Calculated properties

[transition-state theory on rev-vdW-DF2//r²SCAN+rVV10] bare Co(0001), reaction HfCp(OMe)3 → Hf(C5H5)(OMe)2* + OMe* (HfCp(OMe)3 = (cyclopentadienyl)trimethoxohafnium), 0.84 nm² cell, gas at 10 Pa (remark: this method missed its lab check on sticking probabilities; crowded by its periodic images): log k (base 10, k in s⁻¹) for the surface reaction from the adsorbed state at 250 °C = 8.7
[transition-state theory on HSE06-D3(BJ)//r²SCAN+rVV10] amorphous SiO2 with 4.1 OH/nm², (benzene)(1,3-cyclohexadiene)ruthenium adsorbed on a full inhibitor layer of acetic acid (bound by AcOH + OH* → C2H3O2* + H2O; 3.4 per nm²), simulation cell cross-section 1.45 nm² (remark: not checked against measurements; one patch of a glass that a learned potential made; the slab has a lower form; with estimated vibrations): molecular desorption activation energy from the local Arrhenius slope at 250 °C = 0.67 eV, log10 of the molecular desorption rate constant in s⁻¹ at 150 °C = 9.8, log10 of the molecular desorption rate constant in s⁻¹ at 250 °C = 11.4, log10 of the molecular desorption rate constant in s⁻¹ at 350 °C = 12.4